Computed values

r2SCAN predicts that Sn-119 Mossbauer data on NiPdCuSn (space group I-4m2) has a Sn isomer shift δ (vs. CaSnO$_3$ or SnO$_2$) of 1.39 mm/s, a Sn quadrupole splitting of 0.44 mm/s, an EFG tensor eigenvalue V$_{zz}$ for Sn of -5.36 ×10²¹ V/m² and a Sn quadrupolar asymmetry parameter η$_Q$ of 0.00.

r2SCAN predicts that Sn-119 Mossbauer data on Ca$_5$Ga$_5$Sn (space group P-6m2) has a Sn isomer shift δ (vs. CaSnO$_3$ or SnO$_2$) of 1.90 mm/s.

r2SCAN gives Sn-119 Mossbauer data on ZrNiPdSn (space group F-43m) a Sn isomer shift δ (vs. CaSnO$_3$ or SnO$_2$) of 1.31 mm/s and a Sn quadrupole splitting of 0.00 mm/s.

r2SCAN+rVV10 gives Sn-119 Mossbauer data on Y$_2$SnI$_2$ (space group R-3m) a Sn isomer shift δ (vs. CaSnO$_3$ or SnO$_2$) of 1.85 mm/s, a Sn quadrupole splitting of 0.03 mm/s, an EFG tensor eigenvalue V$_{zz}$ for Sn of -0.33 ×10²¹ V/m² and a Sn quadrupolar asymmetry parameter η$_Q$ of 0.00.

r2SCAN predicts that Sn-119 Mossbauer data on beta-Sn has a Sn isomer shift δ (vs. CaSnO$_3$ or SnO$_2$) of 2.49 mm/s, a Sn quadrupole splitting of -0.34 mm/s, an EFG tensor eigenvalue V$_{zz}$ for Sn of 4.06 ×10²¹ V/m² and a Sn quadrupolar asymmetry parameter η$_Q$ of 0.00.

r2SCAN predicts that Sn-119 Mossbauer data on Au$_3$In$_2$Sn$_2$ (space group C2/m) has a Sn isomer shift δ (vs. CaSnO$_3$ or SnO$_2$) of 2.40 mm/s, a Sn quadrupole splitting of -0.92 mm/s, an EFG tensor eigenvalue V$_{zz}$ for Sn of 11.1 ×10²¹ V/m² and a Sn quadrupolar asymmetry parameter η$_Q$ of 0.09.

r2SCAN predicts that Sn-119 Mossbauer data on VSnSb (space group Fmmm) has a Sn isomer shift δ (vs. CaSnO$_3$ or SnO$_2$) of 2.20 mm/s, a Sn quadrupole splitting of 1.15 mm/s, an EFG tensor eigenvalue V$_{zz}$ for Sn of -13.0 ×10²¹ V/m² and a Sn quadrupolar asymmetry parameter η$_Q$ of 0.65.

r2SCAN gives Sn-119 Mossbauer data on Ti$_5$Sn$_2$ (space group C2/m) a Sn isomer shift δ (vs. CaSnO$_3$ or SnO$_2$) of 1.59 mm/s, a Sn quadrupole splitting of -0.38 mm/s, an EFG tensor eigenvalue V$_{zz}$ for Sn of 4.34 ×10²¹ V/m² and a Sn quadrupolar asymmetry parameter η$_Q$ of 0.51.

r2SCAN predicts that Sn-119 Mossbauer data on Rh$_3$SnB (space group R-3m) has a Sn isomer shift δ (vs. CaSnO$_3$ or SnO$_2$) of 1.77 mm/s, a Sn quadrupole splitting of -0.95 mm/s, an EFG tensor eigenvalue V$_{zz}$ for Sn of 11.5 ×10²¹ V/m² and a Sn quadrupolar asymmetry parameter η$_Q$ of 0.00.

r2SCAN gives Sn-119 Mossbauer data on Pd$_2$RhSn (space group I-4m2) a Sn isomer shift δ (vs. CaSnO$_3$ or SnO$_2$) of 1.45 mm/s, a Sn quadrupole splitting of -0.01 mm/s, an EFG tensor eigenvalue V$_{zz}$ for Sn of 0.12 ×10²¹ V/m² and a Sn quadrupolar asymmetry parameter η$_Q$ of 0.00.

r2SCAN predicts that Sn-119 Mossbauer data on Sr$_4$AuSn (space group C2/c) has a Sn isomer shift δ (vs. CaSnO$_3$ or SnO$_2$) of 1.94 mm/s, a Sn quadrupole splitting of -0.71 mm/s, an EFG tensor eigenvalue V$_{zz}$ for Sn of 8.60 ×10²¹ V/m² and a Sn quadrupolar asymmetry parameter η$_Q$ of 0.02.

r2SCAN predicts that Sn-119 Mossbauer data on LiCuSnO$_4$ (space group C2/m) has a Sn isomer shift δ (vs. CaSnO$_3$ or SnO$_2$) of 0.27 mm/s, a Sn quadrupole splitting of 1.03 mm/s, an EFG tensor eigenvalue V$_{zz}$ for Sn of -11.7 ×10²¹ V/m² and a Sn quadrupolar asymmetry parameter η$_Q$ of 0.62.

r2SCAN gives Sn-119 Mossbauer data on MgNiSn (space group Pnma) a Sn isomer shift δ (vs. CaSnO$_3$ or SnO$_2$) of 1.75 mm/s, a Sn quadrupole splitting of -1.45 mm/s, an EFG tensor eigenvalue V$_{zz}$ for Sn of 16.4 ×10²¹ V/m² and a Sn quadrupolar asymmetry parameter η$_Q$ of 0.66.

r2SCAN gives Sn-119 Mossbauer data on Ti$_4$ZnSnC$_2$ (space group P-6m2) a Sn isomer shift δ (vs. CaSnO$_3$ or SnO$_2$) of 2.04 mm/s, a Sn quadrupole splitting of 2.47 mm/s, an EFG tensor eigenvalue V$_{zz}$ for Sn of -29.8 ×10²¹ V/m² and a Sn quadrupolar asymmetry parameter η$_Q$ of 0.00.

r2SCAN predicts that Sn-119 Mossbauer data on Mg$_4$Ag$_5$Sn (space group P4/mmm) has a Sn isomer shift δ (vs. CaSnO$_3$ or SnO$_2$) of 2.55 mm/s, a Sn quadrupole splitting of 0.52 mm/s, an EFG tensor eigenvalue V$_{zz}$ for Sn of -6.23 ×10²¹ V/m² and a Sn quadrupolar asymmetry parameter η$_Q$ of 0.00.

r2SCAN gives Sn-119 Mossbauer data on Au$_2$SnP$_2$ (space group Cmcm) a Sn isomer shift δ (vs. CaSnO$_3$ or SnO$_2$) of 2.92 mm/s, a Sn quadrupole splitting of -0.48 mm/s, an EFG tensor eigenvalue V$_{zz}$ for Sn of 5.42 ×10²¹ V/m² and a Sn quadrupolar asymmetry parameter η$_Q$ of 0.70.

r2SCAN predicts that Sn-119 Mossbauer data on Cu$_3$Sn (space group P6$_3$/mmc) has a Sn isomer shift δ (vs. CaSnO$_3$ or SnO$_2$) of 1.62 mm/s, a Sn quadrupole splitting of 0.12 mm/s, an EFG tensor eigenvalue V$_{zz}$ for Sn of -1.45 ×10²¹ V/m² and a Sn quadrupolar asymmetry parameter η$_Q$ of 0.00.

r2SCAN+rVV10 gives Sn-119 Mossbauer data on ordered TlSn$_{0.5}$Ge$_{0.5}$I$_3$ (space group P4mm) a Sn isomer shift δ (vs. CaSnO$_3$ or SnO$_2$) of 3.74 mm/s, a Sn quadrupole splitting of 0.28 mm/s, an EFG tensor eigenvalue V$_{zz}$ for Sn of -3.34 ×10²¹ V/m² and a Sn quadrupolar asymmetry parameter η$_Q$ of 0.00.

r2SCAN predicts that Sn-119 Mossbauer data on AgRhSnS$_3$ (space group Cmcm) has a Sn isomer shift δ (vs. CaSnO$_3$ or SnO$_2$) of 2.19 mm/s, a Sn quadrupole splitting of 1.61 mm/s, an EFG tensor eigenvalue V$_{zz}$ for Sn of -19.3 ×10²¹ V/m² and a Sn quadrupolar asymmetry parameter η$_Q$ of 0.17.

r2SCAN predicts that Sn-119 Mossbauer data on Pr$_5$Sn$_3$ (space group P6$_3$/mcm) has a Sn isomer shift δ (vs. CaSnO$_3$ or SnO$_2$) of 1.88 mm/s, a Sn quadrupole splitting of -0.94 mm/s, an EFG tensor eigenvalue V$_{zz}$ for Sn of 11.4 ×10²¹ V/m² and a Sn quadrupolar asymmetry parameter η$_Q$ of 0.11.

r2SCAN predicts that Sn-119 Mossbauer data on Nb$_{14}$VSn (space group P4/mmm) has a Sn isomer shift δ (vs. CaSnO$_3$ or SnO$_2$) of 1.42 mm/s, a Sn quadrupole splitting of 0.10 mm/s, an EFG tensor eigenvalue V$_{zz}$ for Sn of -1.18 ×10²¹ V/m² and a Sn quadrupolar asymmetry parameter η$_Q$ of 0.00.

r2SCAN predicts that Sn-119 Mossbauer data on SrMgAu$_4$Sn$_2$ (space group R-3m) has a Sn isomer shift δ (vs. CaSnO$_3$ or SnO$_2$) of 2.13 mm/s, a Sn quadrupole splitting of -0.25 mm/s, an EFG tensor eigenvalue V$_{zz}$ for Sn of 2.98 ×10²¹ V/m² and a Sn quadrupolar asymmetry parameter η$_Q$ of 0.00.

r2SCAN+rVV10 gives Sn-119 Mossbauer data on ZrSnS$_3$ (space group Pnma) a Sn isomer shift δ (vs. CaSnO$_3$ or SnO$_2$) of 3.39 mm/s, a Sn quadrupole splitting of 1.05 mm/s, an EFG tensor eigenvalue V$_{zz}$ for Sn of -11.8 ×10²¹ V/m² and a Sn quadrupolar asymmetry parameter η$_Q$ of 0.70.

r2SCAN predicts that Sn-119 Mossbauer data on BaPt$_2$InSn (space group P2$_1$/m) has a Sn isomer shift δ (vs. CaSnO$_3$ or SnO$_2$) of 1.76 mm/s, a Sn quadrupole splitting of -0.51 mm/s, an EFG tensor eigenvalue V$_{zz}$ for Sn of 5.59 ×10²¹ V/m² and a Sn quadrupolar asymmetry parameter η$_Q$ of 0.82.